Simulation summary

compound & symmetry & case & theory & result \\
\hline
SnO & - & neutral O vacancy in a sheet, 36-atom supercell, O-rich conditions & PBEsol & defect formation energy 4.09 eV \\
Cd3Zn3TeS2Se3 & P31m & (10-10) surface, 18.9 Å film & PET-OMAD-S (machine-learned potential) & specific surface energy 0.31 J m-2 \\
AlSe & C2/m, monoclinic & - & PBE0@PBE & calculated E$_g$^dir 3.501 eV \\
SrSO$_3$(010) surface & P2$_1$/m, monoclinic & 7.9 Å thin film & PBEsol & calculated E$_g$^dir 3.973 eV \\